Calculated properties

HSE03 run on Ge2MgRh2Sr (space group P4mm, tetragonal), neutral missing Rh atom (VRh), 24 atoms/cell finished: density of states within about 0.4 eV of the Fermi energy = 0.359 states/eV per atom
GAM run on AsIPb2 (space group R3m, rhombohedral) finished: density of states within about 0.4 eV of the Fermi energy = 0.103 states/eV per atom
BEEF-vdW run on Ca3La3Sn4 (space group Amm2), Y substituting for La (site 1 of 2), 1 in 9 finished: density of states within about 0.4 eV of the Fermi energy = 0.658 states/eV per atom
WC run on modified-fluorite ruthenium(IV) oxide, As substituting for O (AsO), 1 in every 16 substituted finished: density of states within about 0.4 eV of the Fermi energy = 0.606 states/eV per atom
BEEF-vdW run on Mn7O12Y (space group Im-3, cubic) (remark: not the ground state) finished: density of states within about 0.4 eV of the Fermi energy = 0.357 states/eV per atom, spin polarization around the Fermi energy = -0.69 %, maximum local spin moment = 3.837 μB
r2SCAN+rVV10 run on HfMn2Pt9 (space group P4/mmm, tetragonal), neutral missing Mn atom (VMn), 24 atoms/cell finished: density of states within about 0.4 eV of the Fermi energy = 0.726 states/eV per atom, spin polarization around the Fermi energy = 12.59 %, total spin magnetic moment of the cell = 13.31 μB, maximum local spin moment = 4.206 μB
r2SCAN+D3(BJ) run on C8MoSi3Ta4 (space group P3m1, trigonal), Ge substituting for C (GeC) (site 4 of 8), 1 in every 24 substituted finished: density of states within about 0.4 eV of the Fermi energy = 0.343 states/eV per atom
r2SCAN meta-GGA run on Au2BaGaGe (space group Cmme, orthorhombic) finished: density of states within about 0.4 eV of the Fermi energy = 0.470 states/eV per atom
r2SCAN meta-GGA run on hexagonal pentaniobium trisilicide, Ga substituting for Si (GaSi), 1 in every 12 substituted (remark: doubtful: the cells may differ in a second way, such as a distortion that only some of them made, so their differences needn't come from the stated change) finished: density of states within about 0.4 eV of the Fermi energy = 0.580 states/eV per atom
r2SCAN+D3(BJ)-ATM run on B4HfNb2 (space group Immm, orthorhombic), neutral Hf-on-Nb antisite (HfNb), 35 atoms/cell finished: density of states within about 0.4 eV of the Fermi energy = 0.157 states/eV per atom
optB88-vdW run on As3La8PtTe4 (space group R-3m, rhombohedral), neutral missing As atom (VAs), 32 atoms/cell finished: density of states within about 0.4 eV of the Fermi energy = 0.645 states/eV per atom
vdW-DF-cx run on Al4As3Ga4N5 (space group Cm, monoclinic), neutral missing Al atom (VAl) (next to 2 N), 32 atoms/cell finished: density of states within about 0.4 eV of the Fermi energy = 0.167 states/eV per atom
r2SCAN meta-GGA run on L12 Co3Ti (space group Pm-3m, cubic), Zn substituting for Ti (ZnTi), 1 in every 8 substituted (remark: doubtful) finished: density of states within about 0.4 eV of the Fermi energy = 0.748 states/eV per atom, spin polarization around the Fermi energy = -84.06 %, total spin magnetic moment of the cell = 24.27 μB, maximum local spin moment = 1.418 μB
r2SCAN meta-GGA run on dicobalt boride (space group I4/mcm, tetragonal), F substituting for B (FB), 1 in every 8 substituted finished: density of states within about 0.4 eV of the Fermi energy = 0.763 states/eV per atom, spin polarization around the Fermi energy = -59.34 %, total spin magnetic moment of the cell = 22.7 μB, maximum local spin moment = 1.733 μB
BEEF-vdW run on C3N5Zr8 (space group Cm, monoclinic), neutral missing Zr atom (VZr) (site 3 of 8), 48 atoms/cell finished: density of states within about 0.4 eV of the Fermi energy = 0.227 states/eV per atom
rev-vdW-DF2 run on AsSiTe2Zr2 (space group P-4m2, tetragonal) finished: density of states within about 0.4 eV of the Fermi energy = 0.294 states/eV per atom